Simulation summary

According to DD-RSH-CAM, YHCl2 (space group P63/mmc) (+0.5% uniaxial strain along [1-100]) has a calculated band gap E$_{g}$ of 6.6 eV.